First-principles data

hybrid DFT (HSE06) predicts that Y6WO12 (R-3) ([0001] axis strained uniaxially by -2.4%) (remark: without LO-TO splitting) has a highest optical phonon frequency at Γ of 836 cm-1.